Formula	Symmetry	System	Functional	Remark	Result
amorphous In2O3 capped with amorphous HfO2	-	Hf atom (bonded to 6 O at 2.00 to 2.20 Å; 3.0 Å from the defect's centre; 0.5 Å into the amorphous HfO2 from the interface) at an O vacancy with added N (charge +5; 0.4 Å into the amorphous In2O3 from the interface) in a stack	PBEsol ΔSCF on HSE06 geometries	atoms' shifts narrowly missed their lab check; one small model of the interface; includes a wider rearrangement of the stack; an unsure alignment; atoms move off their sites; the passivant doesn't stay bonded at the defect; a lower structure may be missing; the frozen core made Hf's shifts 21% too large in test molecules	Hf 4f CLS vs. the same atom with the defect absent 0.10 eV; initial-state term of ΔEB(Hf 4f) relative to the same atom in the defect-free model 0.11 eV; Hf 4f ΔBE, final-state part (with defect minus without, same atom) -0.01 eV
ordered Hf0.5Zr0.5O2	#7	Ti–F complex (Ti_Hf–F_O), polar orthorhombic phase, Hf and Zr in alternate (001) planes, charge +1, on the O site with 2 Hf at 2.04 to 2.13 Å and 1 Zr at 2.17 Å, atom: Hf with 6 O at 2.09 to 2.21 Å and 1 F at 2.11 Å, 2.1 Å from the defect	PBEsol ΔSCF on r2SCAN geometries	such values missed their lab check, which had only other elements; the frozen core may make Hf's shifts 10 to 20% too large	Hf 4f XPS chemical shift relative to the defect-free host 0.37 eV
α-quartz silica	#154	Cu–Hf complex (Cu_i–Hf_Si), charge +1, atom: Hf with 4 O at 1.90 to 1.98 Å, part of the defect	PBEsol ΔSCF on r2SCAN geometries	such values missed their lab check, which had only other elements; the frozen core may make Hf's shifts 10 to 20% too large	Hf 4f XPS chemical shift vs. Hf on the Si site (q = 0) 1.06 eV
HfO2/SiO2 gate stack on Si(001)	-	Hf atom (bonded to 8 O at 2.08 to 2.46 Å; 2.1 Å into the amorphous HfO2 from the SiO2/HfO2 interface nearest the channel's upper face) in a stack	PBEsol ΔSCF on HSE06 geometries	atoms' shifts narrowly missed their lab check; one small model of the interface; a final state kept from drawing electrons into an empty level; the frozen core made Hf's shifts 21% too large in test molecules	Hf 4f chemical shift from the average binding energy in the bulk-like region of the amorphous HfO2 0.33 eV; initial-state component of the hafnium 4f chemical shift from the mean peak position inside the amorphous HfO2 0.33 eV; electronic relaxation contribution to the Hf 4f BE shift from the average over interior hafnium atoms of the amorphous HfO2 0.00 eV
baddeleyite-type hafnium oxide	-	vacancy–Sc complex (Vac_O–Sc_Hf), charge -1, on the O site with 4 Hf at 2.14 to 2.25 Å, atom: Hf with 6 O at 2.05 to 2.21 Å, 2.1 Å from the defect	PBEsol ΔSCF on r2SCAN geometries	such values missed their lab check, which had only other elements; the frozen core may make Hf's shifts 10 to 20% too large	Hf 4f XPS chemical shift relative to the defect-free host -0.83 eV
HfO2 on Si(001)	-	Hf atom (bonded to 6 O at 2.06 to 2.42 Å; 2.1 Å from the defect's centre; 6.8 Å into the amorphous HfO2 from the interface) at an O vacancy (charge 0; 5.3 Å into the amorphous HfO2 from the interface) in a stack	PBEsol ΔSCF on HSE06 geometries	atoms' shifts narrowly missed their lab check; one small model of the interface; the frozen core made Hf's shifts 21% too large in test molecules	Hf 4f chemical shift from the average binding energy in the bulk-like region of the amorphous HfO2 in the absence of the defect -0.49 eV; initial-state (IS) core-level shift ΔEIS of Hf 4f, with the mean binding energy inside the defect-free amorphous HfO2 taken as zero -0.01 eV; Hf 4f final-state shift, referenced to the mean peak position in the interior of the pristine amorphous HfO2 -0.48 eV
monoclinic HfO2(001) on amorphous SiO2	-	Hf atom (bonded to 7 O at 2.04 to 2.48 Å; 4.6 Å from the defect's centre; 1.2 Å into the monoclinic HfO2 from the interface) at interstitial H (charge +1; 0.6 Å into the amorphous SiO2 from the interface) in a stack	PBEsol ΔSCF on HSE06 geometries	atoms' shifts narrowly missed their lab check; one small model of the interface; the frozen core made Hf's shifts 21% too large in test molecules	Hf 4f BE shift vs. the mean BE inside defect-free m-HfO2 0.75 eV; initial-state contribution to the Hf 4f core-level shift relative to the average line inside defect-free monoclinic HfO2 0.63 eV; core-hole screening contribution to the Hf 4f binding energy shift, referenced to the average over interior sites of defect-free m-HfO2 0.12 eV
wurtzite aluminum nitride	-	Y–Hf complex (Y_Al–Hf_Al), charge +1, atom: Hf with 5 N at 2.02 to 2.77 Å, part of the defect	r2SCAN ΔSCF	such values missed their lab check, which had only other elements; the frozen core may make Hf's shifts 10 to 20% too large	Hf 4f XPS chemical shift vs. Hf on the Al site (q = +1) -0.21 eV; initial-state component of the Hf 4f XPS chemical shift, referenced to hafnium substituting for aluminum in the +1 charge state -0.19 eV; core-hole screening contribution to the Hf 4f binding-energy shift with respect to substitutional Hf_Al with charge +1 -0.02 eV
m-zirconia	-	Ta–Hf complex (Ta_Zr–Hf_Zr), charge +1, atom: Hf with 7 O at 2.05 to 2.29 Å, part of the defect	HSE06 ΔSCF on r2SCAN geometries	such values missed their lab check, which had only other elements; the frozen core may make Hf's shifts 10 to 20% too large	Hf 4f XPS chemical shift vs. Hf on the Zr site (q = 0) 0.24 eV
amorphous HfO2 on amorphous InGaZn4O7	-	Hf atom (bonded to 5 O at 2.02 to 2.31 Å and 1 Ga at 3.13 Å; 2.0 Å from the defect's centre; 0.3 Å into the amorphous HfO2 from the interface) at an O vacancy (charge 0; 0.6 Å into the amorphous InGaZn4O7 from the interface) in a stack	r2SCAN ΔSCF on HSE06 geometries	atoms' shifts narrowly missed their lab check; one small model of the interface; the frozen core made Hf's shifts 21% too large in test molecules	Hf 4f CLS vs. the same atom with the defect absent -0.06 eV
Hf0.5Zr0.5O2 (orthorhombic, (100) orientation) on SiO2 (amorphous)	-	Hf atom (bonded to 6 O at 1.93 to 2.57 Å; 4.6 Å from the defect's centre; 1.4 Å into the orthorhombic Hf0.5Zr0.5O2 from the interface) at an O vacancy with added H (charge +3; 1.4 Å into the amorphous SiO2 from the interface) in a stack	r2SCAN ΔSCF on HSE06 geometries	atoms' shifts narrowly missed their lab check; one small model of the interface; the alloy is an ordered stand-in; includes a wider rearrangement of the stack; atoms move off their sites; the passivant doesn't stay bonded at the defect; the frozen core made Hf's shifts 21% too large in test molecules	Hf 4f BE shift with respect to the mean line of pristine o-Hf0.5Zr0.5O2 0.35 eV